Computed values

Formula & Space group & System & Functional & Result \\
\hline
AlCoPt$_2$ & P4/mmm, #123 & - & optPBE-vdW & lowest zone-centre optic mode frequency (negative when imaginary) 66.06 cm⁻¹ \\
Ag$_3$Pt & Pm-3m, #221 & - & DFT-LDA & lowest zone-centre optic mode frequency (negative when imaginary) 121.9 cm⁻¹ \\
Cd3AsBr3 & Pm & - & r2SCAN meta-GGA & lowest zone-centre optic mode frequency (negative when imaginary) 23.96 cm⁻¹ \\
TaTiZnGa & I-4m2 & - & PET-MAD-S 1.6 (machine-learned potential) & lowest zone-centre optic mode frequency (negative when imaginary) 136.6 cm⁻¹ \\
CsCl-type AlPd & - & +2.25% shear strain between [110] and [001] & HSEsol & lowest zone-centre optic mode frequency (negative when imaginary) 223.8 cm⁻¹ \\
HgCu$_2$SiSTe$_2$Se & Cm, #8 & - & r2SCAN meta-GGA & lowest zone-centre optic mode frequency (negative when imaginary) 22.38 cm⁻¹ \\
ZnAgHfMg & F-43m, #216 & - & PET-OMat-S (machine-learned potential) & lowest zone-centre optic mode frequency (negative when imaginary) 111.0 cm⁻¹ \\
InGa3P4 & Pm & at 3 GPa & GGA-PBEsol & lowest zone-centre optic mode frequency (negative when imaginary) 50.32 cm⁻¹ \\
AgLuOSe & P4/nmm, #129 & - & MACE-MPA-0 (machine-learned potential) & lowest zone-centre optic mode frequency (negative when imaginary) -31.38 cm⁻¹ \\
AuCu$_4$Lu & F-43m, #216 & - & r2SCAN meta-GGA & lowest zone-centre optic mode frequency (negative when imaginary) 92.69 cm⁻¹ \\
AlGa$_2$ZnBa & I-4m2, #119 & +2% uniaxial strain along [001], other dimensions held & GGA-PBEsol & lowest zone-centre optic mode frequency (negative when imaginary) 73.15 cm⁻¹ \\
A15 IrMo$_3$ & - & +2% uniaxial strain along [111], other dimensions held & HSE06 hybrid DFT & lowest zone-centre optic mode frequency (negative when imaginary) 67.38 cm⁻¹ \\
V$_4$CN$_3$ & Cmm2, #35 & - & PET-OMat-S (machine-learned potential) & lowest zone-centre optic mode frequency (negative when imaginary) 299.4 cm⁻¹ \\
GaAl2PAs2 & I-4m2 & +2% uniaxial strain along [001] & GGA-PBEsol & lowest zone-centre optic mode frequency (negative when imaginary) 78.90 cm⁻¹; directionally averaged lattice thermal conductivity κ$_L$ at 300 K 28.10 W/(m·K); basal-plane (⊥ c) lattice thermal conductivity at T = 300 K 30.87 W/(m·K); isotropic average of the lattice thermal conductivity tensor at 300 K in the absence of isotopic disorder 28.49 W/(m·K) \\
V$_2$ZnN$_4$ & Fd-3m, #227 & on the lattice of ZnTa2N4 & r2SCAN meta-GGA & lowest zone-centre optic mode frequency (negative when imaginary) -481.9 cm⁻¹ \\
AuGaS2 & R-3m & - & GGA-PBEsol & lowest zone-centre optic mode frequency (negative when imaginary) 66.90 cm⁻¹; ε$_∞$ (isotropic average) 9.493; mean linear expansion coefficient α at 300 K 6.755 10⁻⁶/K; basal-plane linear expansion coefficient α$_⊥$ at 300 K 7.457 10⁻⁶/K; linear thermal expansivity along c at 300 K 5.351 10⁻⁶/K; macroscopic Grüneisen parameter at 300 K 0.741 \\